Simulation summary

According to DFT-HSE06, Mn on Ga's site next to interstitial H in wurtzite GaN [P63mc] (charge 0, spin 5/2, about C3v symmetry, nucleus: Ga with 4 N at 1.90 to 1.96 Å, 3.28 Å from the atom with the most spin, mean of 6 alike) (remark: the isotropic part lacks core polarization) has a principal ⁶⁹Ga hyperfine value (smallest in size) of 13.0 MHz, a principal ⁶⁹Ga hyperfine value (middle in size) of 13.6 MHz and a principal ⁶⁹Ga hyperfine value (largest in size) of 15.8 MHz.